Simulation summary

With r2SCAN, we obtain for a (110) slab of Hf₅Ru₄Co [P4/mmm] (d_slab = 9.1 Å) a surface energy of 2.35 J m-2.